Task: estimate the DFT-r2SCAN result for triclinic W-Ru-Ni-Pt compound W4Ru6NiPt [P1].
Answer: average volume per atom 14.3 Å3/atom